First-principles data

| Formula | Case | Theory | Remark | Result |
|---|---|---|---|---|
| OH-terminated α-cristobalite SiO2(101) with 4.9 single Si-OH groups per nm² | band of the torsion of OH bonded to Hf (one mode per cell) at the reacting site after the step Hf-O-H* + Ti(OMe)4 → Hf-O-Ti(OMe)3* + MeOH (earlier: HfCl4 binds at O-H and loses Cl as HCl, then H2O replaces the grafted group's Cl with OH, releasing HCl (three times)), slab model with a cell area of 1.6 nm² | r2SCAN+rVV10 | such values missed their lab check in r2SCAN+rVV10; the product may have lower forms; less sure, as it couples to atoms that were held | harmonic wavenumber 369 cm-1 |
| otherwise H-terminated Si(110) | band of the bend of SiH bonded to three Si (4 modes per cell) beside the reacting site before the step SiH2Cl2(g) → SiH2Cl* + Cl* (at two bonded surface atoms (bare Ge and bare Ge)), slab model with a cell area of 1.3 nm² | rev-vdW-DF2 | - | harmonic wavenumber (intensity-weighted mean) 603 cm-1 |
| β-phase Si3N4 (0001) surface with areal densities of 6.0 NH2/nm² and 6.0 NH/nm² | band of the wag of NH2 bonded to Hf and Si (one mode per cell) at the reacting site before the step N-Hf(NH2)(NMe2)2* + NH3 → N-Hf(NH2)2(NMe2)* + HNMe2 (earlier: Hf(NMe2)4 binds at N-H and loses NMe2 as HNMe2, then NH3 replaces the grafted group's NMe2 with NH2, releasing HNMe2), slab model with a cell area of 1.5 nm² | r2SCAN+rVV10 | such values missed their lab check in r2SCAN+rVV10 | harmonic wavenumber 812 cm-1 |
| hydroxylated m-HfO2(001) surface at a bridging OH coverage of 7.6 nm⁻² | band of the bend of OH bonded to two Hf (the 2nd highest in wavenumber of 5 such; one mode per cell) at the reacting site after the step O-H* + (O)2HfCl2* → (O)3HfCl* + HCl (earlier: HfCl4 binds at O-H and loses Cl as HCl, then the grafted group loses Cl as HCl to another O-H; one surface proton had also moved), slab model with a cell area of 1.1 nm² | rev-vdW-DF2 | such values missed their lab check in r2SCAN+rVV10; the product may have lower forms | harmonic wavenumber 1092 cm-1 |